First-principles data

An O atom (neighbours Zn at 1.97 Å (which has 4 O), In at 2.07 Å (5 O), Zn at 2.10 Å (5 O), Zn at 2.41 Å (4 O); 2.37 Å from the defect) at an O vacancy (charge +2; the missing O was bonded to 2 In and 2 Zn; nearest metals Zn at 2.3 Å, Zn at 2.3 Å, In at 2.7 Å, In at 3.0 Å and Zn at 3.0 Å) in amorphous indium-zinc oxide (1:2 In:Zn) (1 eV smearing, energy calibration from the experimental ZnO peak position) was studied in LAK with a full core hole on r2SCAN geometries (remark: such values missed their lab check; a learned potential made the glass), where its O K-edge onset energy (σ = 0.25 Mb) equals 531.16 eV, its absorption-weighted mean photon energy ⟨E⟩ at the O K edge from 528 to 548 eV equals 538.18 eV, its O K-edge NEXAFS peak position (1st of 4) equals 532.9 eV, its photon energy of O K-edge absorption peak 2 of 4 equals 537.9 eV, its hν at O K-edge XAS peak 3 of 4 equals 541.2 eV and its energy position of peak 4 of 4 in the O K-edge X-ray absorption near-edge structure equals 545.8 eV.

Pca2₁ HfO2 with 6.25% La on cation sites, compensated by vacancies on 1.56% of O sites (biaxially strained (0%) (001) film, single Hf30La2O63 SQS, coherent polarization reversal by exchange of the polar and nonpolar spacer layers) was studied in GGA-PBEsol (remark: the same calculation in r2SCAN+rVV10 missed its lab check; real films switch at far lower fields), where its forward-switching intrinsic Ec, from the steepest gradient of the energy–polarization path equals 18.0 MV/cm and its intrinsic coercive field from the maximum slope of the switching path, backward equals 7.9 MV/cm.